DFT results

Calculations on WBiCaNaO6 (Pna2_1, no. 33) with r2SCAN yield a density of 5.76 g/cm³, an energy above competing phases of 38 meV/atom and a cohesive energy of 5.34 eV/atom.
Calculations on TiGe3O8 (P2_1/c, no. 14) with r2SCAN yield a density of 5.68 g/cm³, an energy above competing phases of 25 meV/atom and a cohesive energy of 5.42 eV/atom.
Calculations on intermetallic RaCu9Al4 (I4/mcm, no. 140) with r2SCAN yield a density of 7.13 g/cm³, an energy above competing phases of 31 meV/atom, a cohesive energy of 3.82 eV/atom and a states at Fermi level of 0.40 per eV per atom.
Calculations on KNiMnSbO6 (P6322) with r²SCAN+U yield a density of 4.19 g/cm³ and an energy above competing phases of 19 meV/atom.
With r2SCAN, we obtain for intermetallic ThScAl (P4mm, no. 99) a density of 7.09 g/cm³, an energy above competing phases of 42 meV/atom, a cohesive energy of 4.80 eV/atom and a states at Fermi level of 0.77 per eV per atom.
Calculations on intermetallic CaNi8Zn4 (I4/mmm, no. 139) with r2SCAN yield a density of 7.81 g/cm³, an energy above competing phases of 50 meV/atom, a cohesive energy of 3.62 eV/atom and a states at Fermi level of 0.78 per eV per atom.
Calculations on the cesium aluminum fluoride CsAlF4 (I4_1/a, no. 88) with r2SCAN yield a density of 3.29 g/cm³, an energy above competing phases of 75 meV/atom and a cohesive energy of 4.88 eV/atom.
With r2SCAN, we obtain for the titanium gallium carbide Ti4Ga2C3 (R-3m, no. 166) a density of 5.29 g/cm³, a cohesive energy of 6.07 eV/atom and a states at Fermi level of 0.366 per eV per atom.
With PBEsol, we obtain for the strontium nickel germanide SrNi2Ge2 (I4/mmm, no. 139) a density of 6.73 g/cm³ and a states at Fermi level of 0.65 per eV per atom.
Calculations on CO2Te2F12 (C2/m, no. 12) with r²SCAN+rVV10 yield a density of 3.70 g/cm³, an energy above competing phases of 7 meV/atom and a cohesive energy of 3.77 eV/atom.
Calculations on Cu3AsS4 (R3m, no. 160) with r2SCAN yield a density of 4.37 g/cm³, an energy above competing phases of 188 meV/atom, a cohesive energy of 3.42 eV/atom and a states at Fermi level of 0.92 per eV per atom. When Cu3AsS4 (enargite, Pmn21) is measured, the density is 4.37 g/cm³.
Calculations on IrSbP (P213) with r²SCAN+rVV10 yield a density of 10.39 g/cm³, an energy above competing phases of 218 meV/atom, a cohesive energy of 5.04 eV/atom and a states at Fermi level of 0.49 per eV per atom.